La2Ni2GeSi(11-20) surface (space group P-6m2), film thickness 6.1 Å; HSE06 hybrid DFT; DOS within ~0.2 eV of E_F: 0.730 states/eV per atom
NbW3(110) surface (space group Fm-3m), film thickness 9.0 Å; r2SCAN+SOC; DOS within ~0.2 eV of E_F: 0.635 states/eV per atom
CaZn2Al2, (100) slab, roughly 8 Å in thickness, outermost Al sites occupied by Ga; HSE06 hybrid DFT (remark: doubtful); DOS within ~0.2 eV of E_F: 0.356 states/eV per atom
TiVO3 (space group P21/m); r2SCAN meta-GGA; DOS within ~0.2 eV of E_F: 0.349 states/eV per atom; degree of spin polarisation around E_F: 47.79 %; max. atomic spin moment m_s: 0.249 μ_B